First-principles data

Within rev-vdW-DF2, a single Mn adatom on monolayer WSe2 under 3% of biaxial tension (remark: the same calculation in r2SCAN+rVV10 missed its lab check on barriers; a closer site of lower spin may have been missed) is found to have a hopping diffusion barrier in the easiest direction of 0.147 eV.

Within HSE06//r²SCAN+rVV10, a single O adatom on uncoated GaAs(110) (remark: the same calculation in r2SCAN+rVV10 missed its lab check on barriers; the saddle lies beneath the surface) is found to have a hopping diffusion barrier in the easiest direction of 2.288 eV and a hopping diffusion barrier in the second easiest direction of 2.345 eV.

Within r²SCAN+rVV10, a single yttrium atom on the (110) face of rhodium (remark: this method missed its lab check on barriers; the slab's magnetism may be an artefact) is found to have a hopping diffusion barrier in the easiest direction of 0.063 eV, a hopping diffusion barrier in the second easiest direction of 1.191 eV and a barrier for exchange with a surface atom of 0.498 eV.

a single W adatom on one layer of pseudomorphic Ru on W(110) was studied in RPBE (remark: not checked against measurements; the search for paths was incomplete; a lower route may have been missed; a lower site may have been missed; the adatom is metastable, as it's lower once it enters or rearranges the surface; it may sink or react before it hops; the clean slab's structure differs between functionals; the added element's arrangement is assumed), where its hopping diffusion barrier in the easiest direction equals 0.846 eV and its barrier for exchange with a surface atom equals 0.518 eV.

Within PBEsol, isolated Ag(ads) on biaxially strained Cu(100) (ε = −3%, compressive) (remark: not checked against measurements) is found to have a hopping diffusion barrier in the easiest direction of 0.396 eV.

Within r²SCAN+rVV10, a single Au adatom on Ta(110) under 3% of biaxial tension (remark: not checked against measurements; the program warned about an electronic state) is found to have a hopping diffusion barrier in the easiest direction of 0.411 eV.

isolated Ni(ads) on biaxially strained Ru(0001) (ε = −3%, compressive) was studied in PBEsol (remark: not checked against measurements), where its hopping diffusion barrier in the easiest direction equals 0.206 eV.

Within RPBE, a single F adatom on bare CoSi2(111), ending in a Si-Co-Si trilayer (remark: the same calculation in r2SCAN+rVV10 missed its lab check on barriers) is found to have a hopping diffusion barrier in the easiest direction of 1.113 eV.

Within rev-vdW-DF2, a single Pd adatom on bare RuAl(110) (remark: the same calculation in r2SCAN+rVV10 missed its lab check on barriers) is found to have a hopping diffusion barrier in the easiest direction of 0.449 eV.

Within r²SCAN+rVV10, a single S adatom on monolayer WS2 (remark: this method missed its lab check on barriers; assumes that the spin changes freely along the path) is found to have a hopping diffusion barrier in the easiest direction of 1.526 eV.

Within PBEsol, Au/m-ZrO2(-111) (single adatom, clean surface) (remark: the same calculation in r2SCAN+rVV10 missed its lab check on barriers) is found to have a hopping diffusion barrier in the easiest direction of 0.327 eV and a hopping diffusion barrier in the second easiest direction of 0.446 eV.

an isolated W adatom on Mo(110) with 25% Au in the top layer was studied in r²SCAN+rVV10 (remark: not checked against measurements; the adatom is metastable, as it's lower once it enters or rearranges the surface; the added element's arrangement is assumed), where its hopping diffusion barrier in the easiest direction equals 1.493 eV and its barrier for exchange with a surface atom equals 0.920 eV.

Within rev-vdW-DF2, a single Sb adatom on 1L-MoSe2 (remark: the same calculation in r2SCAN+rVV10 missed its lab check on barriers; a closer site of lower spin may have been missed) is found to have a hopping diffusion barrier in the easiest direction of 0.035 eV.

Within rev-vdW-DF2, the Ag adatom on single-layer 1T-HfSe2 (remark: the same calculation in r2SCAN+rVV10 missed its lab check on barriers) is found to have a hopping diffusion barrier in the easiest direction of 0.213 eV.

Within r²SCAN+rVV10, a single Bi adatom on uncoated TaC(100) (remark: this method missed its lab check on barriers) is found to have a hopping diffusion barrier in the easiest direction of 0.869 eV.

an isolated Pt adatom on Al(111) under 1.5% biaxial tensile strain was studied in PBEsol (remark: not checked against measurements; the adatom is metastable, as it's lower once it enters or rearranges the surface), where its hopping diffusion barrier in the easiest direction equals 0.044 eV and its barrier for exchange with a surface atom equals 0.053 eV.

Within rev-vdW-DF2, the Ga adatom on single-layer 1T-HfS2 (remark: the same calculation in r2SCAN+rVV10 missed its lab check on barriers) is found to have a hopping diffusion barrier in the easiest direction of 0.114 eV.

Within PBEsol, a single Au adatom on bare rutile TiO2(110) (remark: the same calculation in r2SCAN+rVV10 missed its lab check on barriers; depends on the slab's thickness) is found to have a hopping diffusion barrier in the easiest direction of 0.213 eV.

a single Ni adatom on bare MgO(100) was studied in r²SCAN+rVV10 (remark: this method missed its lab check on barriers; the search for paths was incomplete; assumes that the spin changes freely along the path), where its hopping diffusion barrier in the easiest direction equals 0.337 eV.

a single Ti adatom on θ-TaN(0001), with a full layer of NH in the places of the next N was studied in rev-vdW-DF2 (remark: the same calculation in r2SCAN+rVV10 missed its lab check on barriers; it has partly or wholly broken a bond of the surface; an idealized termination), where its hopping diffusion barrier in the easiest direction equals 1.641 eV.

Within r²SCAN+rVV10, a single Ir adatom on Ag(111) under 1.5% of biaxial compression (remark: not checked against measurements; functionals disagree on its spin) is found to have a hopping diffusion barrier in the easiest direction of 0.029 eV.

a single Os adatom on Pd(100) was studied in PBEsol (remark: the same calculation in r2SCAN+rVV10 missed its lab check on barriers; the adatom is metastable, as it's lower once it enters or rearranges the surface), where its hopping diffusion barrier in the easiest direction equals 1.535 eV and its barrier for exchange with a surface atom equals 0.149 eV.

Within PBEsol, a single tungsten atom on the (0001) face of osmium (remark: the same calculation in r2SCAN+rVV10 missed its lab check on barriers) is found to have a hopping diffusion barrier in the easiest direction of 0.702 eV.

a single Pt atom adsorbed on Si(111) with a monolayer of F (one atop each top-layer Si atom) was studied in rev-vdW-DF2 (remark: the same calculation in r2SCAN+rVV10 missed its lab check on barriers; the adatom is metastable, as it's lower once it enters or rearranges the surface; it lies within the top layers, so is no ordinary adatom; the saddle lies beneath the surface; an idealized termination), where its hopping diffusion barrier in the easiest direction equals 0.420 eV.

Within PBEsol, Pd/m-HfO2(-111) (single adatom, clean surface) (remark: the same calculation in r2SCAN+rVV10 missed its lab check on barriers) is found to have a hopping diffusion barrier in the easiest direction of 0.647 eV.

a single Ir adatom on Au(111) under 1.5% of biaxial compression was studied in RPBE (remark: not checked against measurements; functionals disagree on its spin), where its hopping diffusion barrier in the easiest direction equals 0.098 eV and its barrier for exchange with a surface atom equals 0.426 eV.

Within rev-vdW-DF2, a single Ta adatom on uncoated TiC(100) (remark: the same calculation in r2SCAN+rVV10 missed its lab check on barriers) is found to have a hopping diffusion barrier in the easiest direction of 1.037 eV.

a single Nb adatom on 1L-MoTe2 was studied in HSE06//r²SCAN+rVV10 (remark: the same calculation in r2SCAN+rVV10 missed its lab check on barriers; the adatom is metastable, as it's lower once it enters or rearranges the surface), where its hopping diffusion barrier in the easiest direction equals 0.516 eV.

a single antimony atom on the (0001) face of titanium was studied in r²SCAN+rVV10 (remark: this method missed its lab check on barriers), where its hopping diffusion barrier in the easiest direction equals 0.100 eV.

Within r²SCAN+rVV10, a single hafnium atom on the (100) face of iron (remark: this method missed its lab check on barriers) is found to have a hopping diffusion barrier in the easiest direction of 0.426 eV and a barrier for exchange with a surface atom of 0.834 eV.

a single rhodium atom on the (0001) face of rhenium was studied in RPBE (remark: the same calculation in r2SCAN+rVV10 missed its lab check on barriers), where its hopping diffusion barrier in the easiest direction equals 0.529 eV.

Within r²SCAN+rVV10, a single Mn adatom on Nb(100) (remark: this method missed its lab check on barriers; functionals disagree on its spin) is found to have a hopping diffusion barrier in the easiest direction of 0.860 eV.